Computed values

C replacing one S atom in an isolated Janus WSSe monolayer of 2H type was studied in rev-vdW-DF2, where its most stable charge with Fermi level in mid gap equals 0.00 e.
Within r2SCAN+rVV10, AlN (wurtzite), Ca content 16.7% and Si content 16.7% of cation sites ((0001) film at +3% biaxial strain, one quasi-random Al32Ca8Si8N48 cell) is found to have a mean Born effective charge of Al (perpendicular to c) of 2.60 e, a mean Born effective charge of Al (along c) of 2.74 e, a mean Born effective charge of Ca (perpendicular to c) of 2.15 e, a mean Born effective charge of Ca (along c) of 2.23 e, a mean Born effective charge of Si (perpendicular to c) of 3.12 e and a mean Born effective charge of Si (along c) of 3.13 e.
polar orthorhombic (Pca21) Hf0.25Zr0.75O2 with Ge on 6.25% of the cation sites (stress-free, one quasi-random Zr23Hf7Ge2O64 cell, single domain, axis 1 the long one and 3 along the polarization as counted from fluorite) was studied in r2SCAN+rVV10 (remark: not checked against measurements), where its piezoelectric constant d33 equals -2.5 pm/V, its piezoelectric constant d31 equals -5.8 pm/V, its piezoelectric constant d32 equals -2.5 pm/V, its piezoelectric constant d15 equals -6.2 pm/V, its piezoelectric constant d24 equals 12.0 pm/V and its piezoelectric constant d33,f of a clamped film (along c) equals -4.76 pm/V.
the elementary step CH3CH2I* → CH2CH2I* + H* on CH3-covered Ru(0001) with 5.9 preadsorbed CH3 per nm² (1.02 nm² cell) was studied in optB88-vdW//rev-vdW-DF2 (remark: the same calculation in rev-vdW-DF2 missed its lab check on clean surfaces' barriers; the saddle is mainly another motion than the bond's breaking; further bonds break past the saddle; the top lies below the separated reactants or products), where its activation barrier from the adsorbed reactant equals -0.03 eV.
Within RPBE-D3//r2SCAN+rVV10, SiMe3(OEt) adsorbed on α-cristobalite SiO2(101) with 4.9 single silanols per nm² (coverage 0.61 per nm², intact) (remark: the same calculation in r2SCAN+rVV10 missed its lab check) is found to have an adsorption energy (negative if bound) of -0.83 eV.
Within transition-state theory on HSE06-D3(BJ)//r2SCAN+rVV10 with a ωB97M-V cluster correction, the reaction Si2H6(g) → SiH3* + SiH3* (dissociative adsorption) at the two atoms of one dimer (bare Si and bare Si) on bromine-passivated (2×1) reconstruction of the silicon (001) surface, outside the reaction site (2.36 nm² cell) (remark: r2SCAN+rVV10 missed its lab check on barriers) is found to have a log10 of the rate constant of crossing the barrier in s⁻¹ (from the adsorbed state, 800 °C) of 8.2 and a log10 of the rate constant of crossing the barrier in s⁻¹ (from the adsorbed state, 1000 °C) of 8.8.
Within DFT-PBEsol, vacancy-compensated Gd-doped Hf0.5Zr0.5O2 (monoclinic, P21/c) with 6.25% Gd on cation sites and 1.56% vacancies on O sites (clamped to the polar phase's (001) plane at -1% biaxial strain, in its own lowest orientation, one quasi-random Hf15Zr15Gd2O63 cell) (remark: not checked against measurements) is found to have a mean static permittivity (at fixed strain) of 18.6, a static permittivity normal to the film (at fixed strain, with its long axis along the film's normal and its twofold axis in the film's plane) of 16.0, a mean optical permittivity of 5.07, a lowest principal static permittivity (at fixed strain) of 15.7, a middle principal static permittivity (at fixed strain) of 19.6 and a highest principal static permittivity (at fixed strain) of 20.4.
oxygen vacancy in amorphous In–Zn–O (In:Zn = 1:1) (162-atom sample no. 6) was studied in HISS + transition-state theory with r2SCAN prefactors (remark: a learned potential made the glass; not checked against measurements), where its log10 of the defect's diffusivity in cm²/s (charge +2, at 100 °C) equals -18.1, its log10 of the defect's diffusivity in cm²/s (charge +2, at 200 °C) equals -14.7, its log10 of the defect's diffusivity in cm²/s (charge +2, at 300 °C) equals -12.5 and its log10 of the defect's diffusivity in cm²/s (charge +2, at 400 °C) equals -11.0.